Crystal & Case & Theory & Remark & NQCC C_Q for ¹⁷O [MHz] \\
\hline
amorphous InGaZnO4 (cooled at 3 K/ps) & O atom (bonded to 1 In, 1 Ga and 1 Zn; 3.16 Å from the defect) at an O vacancy holding one H (charge +1; as H on metal; the missing O was bonded to 3 In; nearest metals In at 2.1 Å, In at 2.1 Å, In at 2.2 Å, Zn at 2.9 Å and Ga at 3.4 Å) & LAK on r²SCAN geometries & such values missed their lab check; a learned potential made the glass & 3.78 \\